Simulation summary

At the r2SCAN meta-GGA level, fcc actinium(110) (9.8 Å slab) shows an E_vac − E_F of 2.71 eV.
At the DFT (PBEsol) level, iron(110) [Fm-3m, No. 225] (10.8 Å slab) (remark: doubtful) shows an E_vac − E_F of 4.53 eV. Experiment gives Fe (phase not stated) a work function of 4.5 eV (single crystal, (110) face, stepped surface).
According to DFT-LDA, a freestanding sheet of HfSeTe [P3m1, No. 156] (2L) (remark: doubtful) has an E_vac − E_F of 5.14 eV.
According to DFT (PBEsol), W3GeSi5(100) [Fmm2, No. 42] (4.6 Å slab) has an E_vac − E_F of 4.65 eV.
At the r2SCAN+D3(BJ) level, ordered Ga0.5Al0.5(100) [Aem2, No. 39] (4.6 Å slab) shows an E_vac − E_F of 4.47 eV.
At the WC level, a (100)-oriented film of ordered Zr0.5Ti0.5Si (ca. 8 Å thick, in the ordered crystal's own setting) shows an E_vac − E_F of 3.77 eV.
According to r2SCAN meta-GGA, NiAgCu2(100) [I-4m2, No. 119] (3.7 Å slab) has an E_vac − E_F of 4.55 eV.
According to DFT (PBE), CsCl-type MgAu(110) (11.5 Å slab) has an E_vac − E_F of 3.73 eV.
According to PBE+D3(BJ), a freestanding sheet of Janus PtSSe (5L) (remark: doubtful) has an E_vac − E_F of 4.36 eV.
According to r2SCAN meta-GGA, a freestanding sheet of SnMoS2Se2 [Cm, No. 8] (1-layer slab) has an E_vac − E_F of 5.63 eV.
According to r2SCAN meta-GGA, CoNi6(100) [C2/m, No. 12] (5.0 Å slab) has an E_vac − E_F of 4.63 eV.
According to rev-vdW-DF2, the (11-20) surface of Nb2CP [P63/mmc] (4.9 Å film) has an E_vac − E_F of 4.57 eV.
At the DFT (PBEsol) level, the (100) surface of VCoB2 [I-4m2] (4.4 Å film) shows an E_vac − E_F of 4.65 eV.
According to WC, the (11-20) surface of NbS [P-6m2] (4.9 Å film) has an E_vac − E_F of 4.01 eV.
According to DFT-LDA, W2MoGeSi5(010) [Fmm2, No. 42] (6.8 Å slab) has an E_vac − E_F of 4.57 eV.
According to RPBE, PdNiAu2(110) [P4/mmm, No. 123] (4.1 Å slab) has an E_vac − E_F of 4.91 eV.